Simulation summary

With DFT-r2SCAN, we obtain for wurtzite ZnS alloyed with Mg at 4.17% of the cation sites (σ = 0, single SQS configuration, Zn46Mg2S48) (remark: the same calculation in HSE06 missed its lab check) a calculated band gap (counting any defect levels) of 2.82 eV.
Calculations on Hf0.5Zr0.5O2, tetragonal, S.G. P42/nmc, cation sites 3.12% Ge and 3.12% Ce (σ = 0, single SQS configuration, Hf15Zr15GeCeO64) with DFT-HSE06 (remark: not checked against measurements) yield a calculated band gap (counting any defect levels) of 4.30 eV.
With HSE06 on r2SCAN+rVV10 geometries, we obtain for AlN in the flat-layer P6_3/mmc-type hexagonal structure (planarity imposed), with Zn on 8.33% and Zr on 8.33% of cation sites (lattice-matched in plane to wurtzite (0001), biaxially strained by -3%, one SQS supercell (Al40Zn4Zr4N48)) (remark: this method missed its lab check) a calculated band gap (counting any defect levels) of 3.15 eV.
Calculations on (La, Li) co-doped SrHfO3 perovskite (1 La and 1 Li on Sr sites per 8 f.u.) (min-energy config. found, stress = 0, SG Pm) with DFT-PBEsol (remark: not checked against measurements) yield a calculated band gap of 4.28 eV.